Computed values

CuFeSrAs₂ (space group No. 119) by HSE06 -> theoretical band gap 0.0 eV
CdGa2Br2Cl2 (space group C2/m) by r2SCAN+rVV10 -> energy above hull 115 meV/atom, cohesive energy 2.73 eV/atom, density 4.14 g/cm³
Pd₆Ni₂V (space group No. 12) by r2SCAN (remark: metallic, and in good metals electrons carry most of the heat) -> bulk over shear modulus 2.56, longitudinal sound speed 5.00 km/s, transverse sound speed 2.54 km/s, mean sound speed 2.84 km/s, Debye temperature 353 K, minimum lattice thermal conductivity 0.97 W/(m K)
CaTe₂ (space group No. 140) by r2SCAN + SOC -> valence spin splitting 0.00 meV, valence spin splitting coefficient α 0.00 eV Å, conduction spin splitting 0.00 meV, conduction spin splitting coefficient α 0.00 eV Å
La3NSe3 (space group P21/c) by r2SCAN+rVV10 -> volume 26 Å³/atom
ReHoSr₂O₆ (space group No. 225) by r2SCAN -> volume 14 Å³/atom
SnCoY (space group No. 12) by r2SCAN -> states at the Fermi level per eV per atom of its element (Y 4d) 0.40, states at the Fermi level per eV per atom of its element (Co 3d) 0.79, states at the Fermi level per eV per atom of its element (Sn 5s) 0.017, states at the Fermi level per eV per atom of its element (Sn 5p) 0.25
PdSbTe (space group No. 14) by r2SCAN+rVV10 -> resistivity times mean free path along worst axis 28.1 ×10⁻¹⁶ Ω m²
YRb₂CsI₆ (space group No. 146) by r2SCAN+rVV10 -> field gradient Vzz (Cs) 3.73 ×10²¹ V/m², field gradient's asymmetry (Cs) 0.00, quadrupole coupling size (Cs) 0.309 MHz, highest NQR line (Cs) 0.066 MHz, field gradient Vzz (Y) -0.21 ×10²¹ V/m², field gradient's asymmetry (Y) 0.00
TaFeSe₃ (space group No. 11) by r2SCAN+rVV10 -> magnetic moment 0.0 μB/atom
lanarkite-type dilead molybdate by r2SCAN + SOC -> valence spin splitting 0.00 meV, valence spin splitting coefficient α 0.00 eV Å, conduction spin splitting 0.00 meV, conduction spin splitting coefficient α 0.00 eV Å
Fe₇H₄P₆O₂₄ (space group No. 2) by HSE06 -> theoretical least direct gap 3.60 eV
Mo₂Er₂C₃ (space group No. 12) by r2SCAN -> states at the Fermi level 0.35 per eV per atom
MgSiSe₃ (space group No. 14) by r2SCAN+rVV10 -> bulk over shear modulus 1.76, longitudinal sound speed 3.43 km/s, transverse sound speed 1.95 km/s, mean sound speed 2.17 km/s, Debye temperature 219 K, minimum lattice thermal conductivity 0.47 W/(m K)
Ni₃P₄O₁₄ (space group No. 2) by r2SCAN+U+rVV10 -> electrons per atom (filled shells, Ni 3d) 8.1, band centre from the valence band top (filled shells, Ni 3d) -2.61 eV, electrons per atom (filled shells, P 3p) 1.1, band centre from the valence band top (filled shells, P 3p) -5.60 eV, electrons per atom (filled shells, O 2p) 5.0, band centre from the valence band top (filled shells, O 2p) -3.28 eV
La3Mg2Ni4 (space group C2/m) by r2SCAN -> theoretical band gap 0.0 eV
Tl2UPu2S6 (space group C2/m) by r2SCAN+rVV10 -> mean Bader basin volume (Tl) 32.1 Å³, mean Bader basin volume (U) 19.7 Å³, mean Bader basin volume (Pu) 20.6 Å³, mean Bader basin volume (S) 30.6 Å³
LiV(PO₄)F (lithium vanadium fluorophosphate) (space group No. 2) by HSE06 -> theoretical band gap 3.1 eV
Pb₃AgZr₅ (space group No. 193) by r2SCAN (remark: metallic, and in good metals electrons carry most of the heat) -> bulk over shear modulus 2.09, longitudinal sound speed 4.27 km/s, transverse sound speed 2.31 km/s, mean sound speed 2.57 km/s, Debye temperature 272 K, minimum lattice thermal conductivity 0.62 W/(m K)
PbO (lead(II) oxide) (space group No. 62) by r2SCAN+rVV10 -> hole density of states mass 1.9 m_e, effective density of valence states at 300 K 6.4e+19 per cm³, distance to the next valence band 0.32 eV
Pt₂Gd₃Si₄ (space group No. 12) by r2SCAN -> volume 20 Å³/atom
HfAg (space group P4/nmm) by r2SCAN -> volume 19 Å³/atom
PtNi₃Sr₂Ge₄ (space group No. 115) by r2SCAN -> shear modulus 41.0 GPa, Young's modulus 108 GPa, Poisson ratio 0.31, density 7.82 g/cm³, hydrostatic bulk modulus 95.7 GPa, universal anisotropy index 1.2
FeTi₂ (space group No. 63) by r2SCAN -> elastic constant (C11) 179 GPa, elastic constant (C12) 63.0 GPa, elastic constant (C13) 48.2 GPa, elastic constant (C22) 224 GPa, elastic constant (C23) 87.0 GPa, elastic constant (C33) 231 GPa